Computed values

amorphous Ta2O5 network, reaction Ta-O + CH3OH → Ta-OCH3 + H-O of one molecule with one Ta-O bond, at one 1.84 Å bond picked as typical, with the attacked Ta bonded to 6 O, and the leaving O to 2 Ta at an angle of 145° to the bond, at the transition state | r2SCAN+rVV10 (remark: a learned potential made the glass; other bonds change too; the attacked bond doesn't fully break; a higher saddle may lie on the way; the search may have missed a lower form) | Bader charge of the attacked Ta 2.95 e | Bader charge of the leaving O -1.27 e | Bader charge of the molecule's O -1.18 e | Bader charge of the transferred H 0.63 e
amorphous Ta3N5, reaction Ta-N + HBr → Ta-Br + H-N of one molecule with one Ta-N bond, at one 1.93 Å bond picked for a low transition state, with the attacked Ta bonded to 6 N, and the leaving N to 2 Ta at an angle of 145° to the bond, before the molecule comes | r2SCAN+rVV10 (remark: a learned potential made the glass) | Bader charge of the attacked Ta 2.58 e | Bader charge of the leaving N -1.31 e